Relaxed structures from a DFT study of W on C's site at the 90° Shockley partial in C (Fd-3m)

They can include metastable forms and reference structures, such as a clean host or a free molecule. Learned potentials proposed many of the starting structures, and made any amorphous part.

The defect in the dipole's cell (C575W, charge +1, net moment 1 μB), relaxed in r2SCAN:
576
Lattice="12.3639 -12.4029 0.0097 13.8274 12.4029 -0.0127 0 0 10.0687" pbc="T T T"
C 12.917 -10.569 0.014
C 14.331 -10.036 0.016
C 9.899 -8.524 0.009
C 14.273 -8.492 0.012
C 11.355 -7.994 0.011
C 15.698 -7.961 0.009
C 6.916 -6.444 0.012
C 11.336 -6.44 0.009
C 15.688 -6.435 0.009
C 12.797 -5.925 0.01
C 17.13 -5.931 0.003
C 12.819 -4.38 0.01
C 17.15 -4.412 0.011
C 14.287 -3.873 0.01
C 18.6 -3.933 0.023
C 5.4 -3.839 0.003
C 9.898 -3.839 0.006
C 22.848 -2.456 0.003
C 18.644 -2.406 0.044
C 9.961 -2.287 0.01
C 14.356 -2.331 0.011
C 2.36 -1.81 0.014
C 11.48 -1.79 0.01
C 15.827 -1.832 0.011
C 15.95 -0.282 0.009
C 2.193 -0.244 0.031
C 11.629 -0.246 0.02
C 17.455 0.205 0.002
C 0.705 0.264 0.013
C 4.978 0.319 0.046
C 13.114 0.26 0.01
C 22.333 1.748 0
C 13.251 1.805 0.01
C 17.645 1.775 -0.001
C 4.83 1.893 0.006
C 8.997 1.926 0.018
C 14.737 2.318 0.008
C 19.198 2.342 0.045
C 23.789 2.321 -0.003
C 10.43 2.372 0.008
C 10.487 3.894 0.005
C 14.811 3.864 0.006
C 19.232 3.888 0.036
C 11.934 4.389 0.003
C 16.292 4.379 0.007
C 20.747 4.378 0.009
C 7.639 5.941 -0.004
C 11.958 5.918 0.002
C 16.313 5.934 0.003
C 9.083 6.423 0.007
C 13.402 6.437 0
C 17.782 6.462 0.004
C 9.084 7.929 0.019
C 13.387 7.978 -0.003
C 17.764 8.022 -0.002
C 10.515 8.438 -0.003
C 14.822 8.507 -0.003
C 14.758 10.053 -0.004
C 11.866 10.529 -0.011
C 20.092 -1.962 0.124
C 8.775 0.445 0.175
C 20.503 -0.529 0.7
C 7.272 0.457 0.843
C 6.944 1.942 1.139
C 7.662 -3.807 1.234
C 7.675 -2.229 1.204
C 21.948 -0.487 1.165
C 24.741 0.24 1.246
C 8.326 2.471 1.249
C 5.479 4.456 1.231
C 10.739 -10.592 1.265
C 12.167 -10.052 1.269
C 12.101 -8.506 1.268
C 16.422 -8.47 1.261
C 9.142 -8.024 1.268
C 13.54 -7.982 1.269
C 9.126 -6.445 1.264
C 13.522 -6.44 1.268
C 17.841 -6.443 1.256
C 19.285 -5.965 1.266
C 6.175 -5.922 1.271
C 10.601 -5.925 1.268
C 14.97 -5.926 1.267
C 19.295 -4.468 1.279
C 10.618 -4.364 1.268
C 14.992 -4.392 1.268
C 6.169 -4.336 1.26
C 20.731 -3.996 1.313
C 12.103 -3.86 1.27
C 16.445 -3.896 1.269
C 16.504 -2.359 1.271
C 3.129 -2.315 1.274
C 12.172 -2.315 1.272
C 22.151 -1.992 1.276
C 17.955 -1.887 1.284
C 4.589 -1.756 1.282
C 13.661 -1.808 1.27
C 9.265 -1.739 1.251
C 13.787 -0.263 1.27
C 18.079 -0.329 1.273
C 4.434 -0.196 1.343
C 9.516 -0.191 1.314
C 15.27 0.245 1.266
C 2.889 0.295 1.303
C 10.973 0.28 1.287
C 19.906 1.725 1.336
C 11.101 1.827 1.271
C 15.433 1.792 1.268
C 2.708 1.856 1.268
C 21.525 2.22 1.269
C 12.564 2.327 1.269
C 16.956 2.298 1.273
C 4.097 2.404 1.259
C 21.486 3.829 1.26
C 12.636 3.867 1.264
C 17.017 3.858 1.27
C 8.346 3.954 1.258
C 9.786 4.416 1.261
C 14.1 4.381 1.263
C 18.509 4.384 1.285
C 9.804 5.924 1.265
C 14.125 5.925 1.26
C 18.523 5.952 1.271
C 11.242 6.426 1.261
C 15.583 6.448 1.26
C 11.234 7.947 1.26
C 15.566 8 1.257
C 12.655 8.484 1.256
C 17.019 8.537 1.257
C 12.6 10.025 1.251
C 14.007 10.565 1.252
C 13.855 12.136 1.251
C 20.743 -2.511 1.359
C 19.542 0.14 1.559
C 7.37 -0.158 2.318
C 6.203 2.468 2.435
C 12.92 -10.568 2.529
C 14.332 -10.034 2.533
C 9.902 -8.527 2.524
C 14.273 -8.494 2.528
C 11.356 -7.995 2.526
C 15.698 -7.969 2.525
C 6.916 -6.454 2.526
C 11.336 -6.441 2.526
C 15.685 -6.444 2.525
C 8.39 -5.919 2.52
C 12.797 -5.926 2.527
C 17.123 -5.942 2.519
C 12.819 -4.381 2.527
C 17.138 -4.432 2.526
C 8.396 -4.335 2.511
C 18.578 -3.971 2.53
C 14.285 -3.874 2.527
C 5.432 -3.808 2.523
C 9.892 -3.834 2.527
C 18.596 -2.486 2.546
C 22.848 -2.436 2.531
C 9.944 -2.277 2.533
C 14.353 -2.333 2.527
C 5.39 -2.213 2.515
C 2.352 -1.812 2.527
C 11.472 -1.787 2.536
C 15.817 -1.835 2.527
C 7.021 -1.695 2.451
C 15.937 -0.284 2.521
C 24.056 -0.3 2.487
C 2.188 -0.243 2.536
C 17.396 0.188 2.505
C 22.534 0.18 2.453
C 0.71 0.265 2.519
C 13.112 0.26 2.54
C 17.65 1.747 2.545
C 13.252 1.805 2.529
C 22.34 1.755 2.498
C 4.805 1.942 2.526
C 8.965 1.874 2.518
C 10.415 2.348 2.525
C 14.74 2.317 2.527
C 23.794 2.32 2.506
C 10.479 3.882 2.521
C 14.813 3.864 2.523
C 6.2 3.963 2.472
C 7.631 4.447 2.509
C 11.93 4.381 2.521
C 16.296 4.377 2.524
C 20.751 4.358 2.524
C 7.64 5.944 2.519
C 11.957 5.912 2.519
C 16.317 5.937 2.52
C 9.087 6.419 2.528
C 13.401 6.435 2.517
C 17.79 6.47 2.521
C 9.089 7.919 2.542
C 13.387 7.976 2.514
C 17.775 8.04 2.516
C 10.514 8.443 2.526
C 14.821 8.506 2.514
C 14.756 10.052 2.511
C 11.865 10.534 2.508
C 11.62 -0.245 2.552
C 8.822 0.316 2.555
C 19.242 2.251 2.58
C 19.255 3.835 2.55
C 19.978 -1.966 2.654
C 5.027 0.447 2.697
C 19.625 -0.464 2.987
C 6.518 0.454 3.376
C 18.137 -0.452 3.646
C 21.97 -0.333 3.725
C 6.847 1.931 3.671
C 10.739 -10.592 3.78
C 12.167 -10.053 3.786
C 12.101 -8.506 3.786
C 16.42 -8.465 3.788
C 9.155 -8.007 3.784
C 13.539 -7.983 3.787
C 9.134 -6.44 3.78
C 13.521 -6.442 3.786
C 17.843 -6.443 3.775
C 19.286 -5.959 3.786
C 6.176 -5.929 3.783
C 10.604 -5.921 3.783
C 14.967 -5.93 3.785
C 19.296 -4.458 3.794
C 10.621 -4.364 3.784
C 14.989 -4.399 3.786
C 6.169 -4.342 3.778
C 20.735 -3.982 3.808
C 12.106 -3.86 3.786
C 16.436 -3.907 3.785
C 7.658 -3.81 3.769
C 20.729 -2.478 3.836
C 16.488 -2.382 3.788
C 3.119 -2.323 3.78
C 12.176 -2.315 3.789
C 7.667 -2.226 3.752
C 17.92 -1.939 3.778
C 22.106 -1.915 3.769
C 4.557 -1.756 3.778
C 13.666 -1.808 3.787
C 9.226 -1.74 3.811
C 13.8 -0.263 3.792
C 4.285 -0.189 3.84
C 15.284 0.244 3.782
C 24.745 0.242 3.753
C 2.839 0.29 3.805
C 10.924 0.286 3.822
C 20.13 1.732 3.844
C 11.092 1.827 3.791
C 15.437 1.791 3.785
C 2.704 1.86 3.786
C 12.562 2.324 3.785
C 16.955 2.295 3.783
C 21.584 2.293 3.785
C 4.097 2.419 3.786
C 8.29 2.389 3.759
C 8.329 3.916 3.767
C 12.635 3.866 3.781
C 17.02 3.852 3.782
C 21.522 3.854 3.776
C 9.778 4.394 3.777
C 14.099 4.379 3.779
C 18.517 4.366 3.788
C 5.482 4.452 3.752
C 9.8 5.907 3.779
C 14.125 5.924 3.776
C 18.526 5.944 3.778
C 11.242 6.418 3.776
C 15.582 6.447 3.776
C 11.236 7.94 3.774
C 15.564 7.998 3.772
C 12.657 8.483 3.771
C 17.014 8.535 3.771
C 12.604 10.028 3.766
C 14.011 10.566 3.768
C 13.864 12.137 3.76
C 9.37 -0.196 3.86
C 20.522 0.17 3.955
C 6.427 -0.176 4.83
C 12.919 -10.568 5.049
C 9.906 -8.523 5.044
C 14.273 -8.492 5.047
C 11.358 -7.992 5.045
C 15.698 -7.961 5.044
C 6.918 -6.452 5.042
C 11.337 -6.439 5.044
C 15.687 -6.436 5.043
C 8.393 -5.921 5.036
C 12.798 -5.925 5.045
C 17.129 -5.932 5.037
C 12.82 -4.379 5.045
C 17.149 -4.413 5.043
C 8.401 -4.344 5.027
C 14.287 -3.873 5.045
C 5.4 -3.838 5.035
C 9.898 -3.84 5.041
C 22.844 -2.44 5.02
C 5.342 -2.285 5.027
C 9.961 -2.287 5.045
C 14.357 -2.329 5.046
C 2.361 -1.809 5.049
C 11.48 -1.79 5.045
C 15.829 -1.833 5.041
C 6.796 -1.72 4.962
C 15.99 -0.288 5.017
C 24.096 -0.295 5.009
C 17.534 0.197 4.984
C 22.65 0.18 4.972
C 0.708 0.265 5.049
C 13.118 0.259 5.046
C 17.689 1.748 5.015
C 13.253 1.804 5.044
C 22.366 1.758 5.035
C 4.83 1.893 5.041
C 19.253 2.246 5.05
C 14.741 2.316 5.04
C 23.804 2.327 5.036
C 6.205 2.448 4.968
C 10.43 2.371 5.043
C 19.26 3.837 5.037
C 10.487 3.893 5.039
C 14.813 3.862 5.038
C 6.196 3.952 5.001
C 7.63 4.437 5.023
C 11.934 4.387 5.038
C 16.294 4.375 5.036
C 20.752 4.361 5.033
C 7.64 5.937 5.03
C 11.959 5.916 5.035
C 16.314 5.933 5.034
C 9.088 6.412 5.035
C 13.402 6.437 5.034
C 17.782 6.465 5.031
C 9.09 7.91 5.039
C 13.388 7.978 5.031
C 17.764 8.023 5.028
C 10.514 8.441 5.022
C 14.823 8.508 5.031
C 14.76 10.054 5.03
C 11.867 10.533 5.016
C 14.331 -10.035 5.051
C 18.596 -3.935 5.051
C 18.637 -2.407 5.057
C 20.087 -1.965 5.111
C 2.195 -0.244 5.066
C 11.63 -0.246 5.057
C 4.978 0.319 5.08
C 8.996 1.925 5.053
C 8.775 0.445 5.21
C 20.415 -0.471 5.328
C 7.272 0.457 5.878
C 21.916 -0.473 6.105
C 7.675 -2.229 6.238
C 6.944 1.942 6.174
C 10.742 -10.591 6.302
C 12.169 -10.052 6.307
C 12.102 -8.505 6.304
C 16.422 -8.47 6.296
C 9.143 -8.023 6.301
C 13.541 -7.981 6.304
C 9.127 -6.444 6.298
C 13.524 -6.439 6.303
C 17.842 -6.442 6.29
C 19.285 -5.964 6.299
C 6.176 -5.921 6.297
C 10.602 -5.924 6.302
C 14.971 -5.924 6.302
C 19.297 -4.467 6.305
C 10.619 -4.363 6.302
C 14.995 -4.39 6.303
C 6.169 -4.336 6.29
C 20.743 -4.018 6.311
C 12.105 -3.859 6.304
C 16.449 -3.892 6.302
C 7.662 -3.807 6.267
C 20.756 -2.553 6.313
C 16.511 -2.355 6.302
C 3.129 -2.315 6.308
C 12.174 -2.313 6.307
C 22.137 -1.975 6.27
C 17.963 -1.877 6.304
C 4.589 -1.756 6.316
C 13.667 -1.807 6.305
C 9.265 -1.739 6.286
C 13.802 -0.263 6.301
C 18.104 -0.325 6.282
C 9.516 -0.191 6.348
C 19.577 0.148 6.346
C 15.304 0.246 6.288
C 24.742 0.241 6.278
C 2.889 0.295 6.338
C 10.974 0.28 6.321
C 19.906 1.723 6.334
C 11.101 1.827 6.306
C 15.445 1.791 6.293
C 2.708 1.857 6.303
C 21.527 2.219 6.294
C 12.565 2.326 6.302
C 16.966 2.292 6.289
C 4.097 2.404 6.294
C 8.326 2.471 6.284
C 21.489 3.83 6.289
C 12.636 3.867 6.298
C 17.021 3.856 6.289
C 8.346 3.954 6.292
C 9.786 4.415 6.296
C 14.1 4.38 6.296
C 18.511 4.39 6.284
C 5.479 4.456 6.266
C 9.805 5.922 6.297
C 14.125 5.925 6.293
C 18.523 5.954 6.283
C 11.242 6.426 6.292
C 15.583 6.448 6.292
C 11.234 7.948 6.288
C 15.566 8 6.29
C 12.655 8.485 6.287
C 17.019 8.537 6.29
C 12.599 10.026 6.28
C 14.006 10.566 6.286
C 13.855 12.136 6.287
C 4.434 -0.196 6.378
C 7.37 -0.158 7.352
C 8.396 -4.332 7.545
C 22.846 -2.44 7.545
C 5.39 -2.214 7.548
C 7.021 -1.695 7.485
C 20.014 -0.611 7.494
C 24.045 -0.304 7.512
C 22.499 0.168 7.484
C 22.317 1.75 7.533
C 23.785 2.316 7.543
C 19.201 2.353 7.55
C 6.203 2.469 7.47
C 19.229 3.893 7.536
C 6.201 3.964 7.507
C 7.631 4.449 7.543
C 20.748 4.38 7.544
C 16.316 5.937 7.549
C 17.789 6.47 7.548
C 13.385 7.976 7.547
C 17.775 8.039 7.546
C 10.513 8.444 7.547
C 14.82 8.506 7.547
C 14.755 10.051 7.545
C 11.861 10.533 7.534
C 12.919 -10.568 7.565
C 14.332 -10.033 7.568
C 9.898 -8.526 7.559
C 14.273 -8.493 7.563
C 11.355 -7.996 7.561
C 15.699 -7.967 7.56
C 6.916 -6.444 7.555
C 11.336 -6.441 7.56
C 15.688 -6.44 7.559
C 8.391 -5.912 7.552
C 12.798 -5.925 7.561
C 17.127 -5.937 7.554
C 12.821 -4.379 7.562
C 17.144 -4.422 7.56
C 18.588 -3.953 7.563
C 14.29 -3.871 7.562
C 5.432 -3.809 7.556
C 9.893 -3.833 7.561
C 18.616 -2.451 7.562
C 9.945 -2.276 7.566
C 14.361 -2.329 7.562
C 20.069 -2.033 7.555
C 2.351 -1.812 7.561
C 11.474 -1.786 7.569
C 15.833 -1.828 7.561
C 15.96 -0.277 7.555
C 2.187 -0.244 7.572
C 11.623 -0.244 7.584
C 17.449 0.21 7.552
C 0.708 0.265 7.555
C 8.822 0.316 7.589
C 13.12 0.261 7.57
C 13.255 1.805 7.56
C 17.649 1.777 7.568
C 4.805 1.943 7.56
C 8.965 1.875 7.552
C 10.416 2.349 7.56
C 14.743 2.316 7.555
C 10.478 3.883 7.556
C 14.814 3.864 7.553
C 11.93 4.382 7.555
C 16.296 4.379 7.551
C 7.64 5.947 7.553
C 11.956 5.914 7.552
C 9.087 6.421 7.561
C 13.4 6.435 7.551
C 9.09 7.921 7.566
C 5.027 0.447 7.732
C 6.519 0.454 8.411
C 6.847 1.931 8.705
C 10.729 -10.595 8.814
C 12.163 -10.055 8.821
C 12.099 -8.508 8.82
C 16.421 -8.464 8.823
C 9.155 -7.994 8.818
C 13.539 -7.983 8.821
C 9.136 -6.432 8.814
C 13.522 -6.441 8.82
C 17.844 -6.44 8.809
C 19.287 -5.954 8.82
C 6.174 -5.924 8.817
C 10.605 -5.917 8.818
C 14.969 -5.927 8.819
C 10.622 -4.362 8.818
C 14.992 -4.395 8.82
C 19.297 -4.449 8.83
C 6.168 -4.34 8.812
C 20.734 -3.976 8.844
C 12.107 -3.859 8.82
C 16.443 -3.901 8.82
C 7.658 -3.808 8.803
C 16.503 -2.377 8.823
C 3.119 -2.324 8.814
C 12.178 -2.314 8.822
C 7.667 -2.226 8.786
C 17.953 -1.909 8.829
C 22.135 -1.948 8.806
C 4.557 -1.757 8.812
C 13.669 -1.807 8.82
C 9.226 -1.739 8.845
C 18.041 -0.415 8.809
C 21.989 -0.439 8.775
C 13.801 -0.261 8.823
C 15.285 0.249 8.817
C 24.729 0.239 8.787
C 2.839 0.289 8.84
C 11.092 1.828 8.824
C 15.433 1.796 8.818
C 2.704 1.86 8.82
C 19.995 2.088 8.806
C 12.564 2.325 8.818
C 16.942 2.309 8.816
C 21.563 2.327 8.806
C 4.097 2.42 8.82
C 8.29 2.39 8.793
C 8.329 3.918 8.801
C 12.635 3.867 8.814
C 17.012 3.865 8.815
C 21.524 3.886 8.81
C 9.776 4.399 8.812
C 14.1 4.38 8.813
C 18.502 4.391 8.817
C 5.483 4.454 8.786
C 9.797 5.915 8.815
C 14.125 5.924 8.81
C 18.521 5.953 8.812
C 11.24 6.421 8.81
C 15.582 6.446 8.809
C 11.233 7.942 8.807
C 15.564 7.997 8.806
C 12.654 8.483 8.805
C 17.014 8.532 8.805
C 12.599 10.027 8.799
C 14.007 10.566 8.802
C 13.857 12.135 8.794
C 20.747 -2.474 8.857
C 4.285 -0.189 8.874
C 9.37 -0.195 8.893
C 10.925 0.287 8.855
W 19.991 0.253 9.101
C 6.427 -0.176 9.865
C 6.796 -1.72 9.997
C 24.085 -0.3 10.048
C 22.614 0.153 10.025
C 6.205 2.449 10.002
C 6.196 3.954 10.035
C 8.393 -5.917 10.072
C 8.401 -4.342 10.062
C 5.342 -2.286 10.062
C 7.63 4.439 10.057
